First-principles data

According to r²SCAN on r²SCAN+rVV10 geometries, the reaction Si-C + NH3 → Si-NH2 + H-C of one molecule with one Si-C bond in amorphous SiC:H with a hydrogen content of 42 at.% (simulation cell Si40C44H60) (at a representative 1.91 Å Si–C bond, with the attacked Si coordinated by 4 C, and the leaving C by 1 H and 3 Si at 107°, 111° and 115° to that bond) (remark: not checked against measurements; the glass is a bond-switching model) has a ΔE(free molecule + empty glass → pre-reaction complex) of 2.16 eV. According to r²SCAN+rVV10, the reaction Si-C + HF → Si-F + H-C of one molecule with one Si-C bond in hydrogenated amorphous silicon carbonitride (SiCN:H) with 39% H (modelled as Si36N22C28H54) (at one 1.89 Å bond picked for a low product, with the attacked Si bonded to 1 H, 1 N and 2 C, and the leaving C to 1 H and 3 Si at angles of 90°, 110° and 146° to the bond) (remark: not checked against measurements; the glass is a bond-switching model) has a ΔE(free molecule + empty glass → pre-reaction complex) of -0.38 eV. At the PBE0-D3(BJ) on r²SCAN+rVV10 geometries level, the reaction Si-Si + NH3 → Si-NH2 + H-Si of one molecule with one Si-Si bond in amorphous SiOₓ with x = 1.5 (modelled as Si44O66) (at one 2.36 Å bond picked for a low product, with the attacked Si bonded to 2 O and 2 Si, and the leaving Si to 2 O and 2 Si at angles of 97°, 115° and 117° to the bond) (remark: not checked against measurements; the glass is a bond-switching model) shows a ΔE(free molecule + empty glass → pre-reaction complex) of -0.68 eV. At the r²SCAN+rVV10 level, the reaction Si-C + NH3 → Si-NH2 + H-C of one molecule with one Si-C bond in amorphous SiOC (9 at.% C, no H, modeled as Si42C10O64) (Si–C 1.97 Å, one bond taken as typical, target Si linked to 3 O and 1 C, outgoing C linked to 4 Si at 100°/110°/111° to the bond) (remark: not checked against measurements; the glass is a bond-switching model; other bonds change too) shows a ΔE(free molecule + empty glass → pre-reaction complex) of 1.38 eV.